amorphous Si67Al24Y9 oxynitride with 22% N | r²SCAN+rVV10 (remark: a learned potential made the glass) | mass per unit volume 2.902 g/cm3 | Young's modulus 113 GPa | cation coordination number (mean) 4.22 | mean bond length 1.781 Å | E_form -2.61 eV/atom